Simulation summary

hexagonal Zr-Ti-Mn-Al compound ZrTiMnAl3 [P63mc] by DFT-r2SCAN -> mean formation energy of a set of vacancies 2.14 eV
LaPtGe [P63/mmc] by DFT-r2SCAN -> mean formation energy of a set of vacancies 1.82 eV
tetragonal Mn-Ni compound MnNi2 [I41/amd] by DFT-r2SCAN -> mean formation energy of a set of vacancies 1.93 eV
tetragonal Ti-W-Ni-Cu compound Ti3W2NiCu3 [I4mm] by DFT-r2SCAN -> mean formation energy of a set of vacancies 2.10 eV
Nb3GaSi5 [Cmcm] by DFT-r2SCAN -> mean formation energy of a set of vacancies -0.43 eV
cubic Fe-Co-Al compound Fe7Co8Al [Pm-3m] by DFT-r2SCAN -> mean formation energy of a set of vacancies 2.00 eV
hexagonal lanthanum copper silicide (LaCuSi) [P63/mmc] by DFT-r2SCAN -> mean formation energy of a set of vacancies 2.08 eV
tetragonal scandium aluminum germanide (ScAl2Ge) [I4/mmm] by DFT-r2SCAN -> mean formation energy of a set of vacancies 1.60 eV
orthorhombic strontium beryllium zinc silicide (Sr3Be2ZnSi3) [Cmcm] by DFT-r2SCAN -> mean formation energy of a set of vacancies 1.93 eV
trigonal ScHfZrFe5Co [P-3m1] by DFT-r2SCAN -> mean formation energy of a set of vacancies 2.73 eV
orthorhombic manganese cobalt silicide (Mn5Co6Si) [Immm] by DFT-r2SCAN -> mean formation energy of a set of vacancies 2.13 eV
monoclinic Sc4Zr2Cu8Be12Zn3 [C2/m] by DFT-r2SCAN -> mean formation energy of a set of vacancies 1.54 eV
ScHfSi2 [Amm2] by DFT-r2SCAN -> mean formation energy of a set of vacancies 2.23 eV
monoclinic strontium dysprosium silicide (SrDy3Si4) [P21/m] by r²SCAN+rVV10 -> mean formation energy of a set of vacancies 1.85 eV
rhombohedral Nb-Fe-Al compound Nb2Fe3Al3 [R-3m] by DFT-r2SCAN -> mean formation energy of a set of vacancies 2.26 eV
Ti6TaRu7 [R-3] by DFT-r2SCAN -> mean formation energy of a set of vacancies 1.94 eV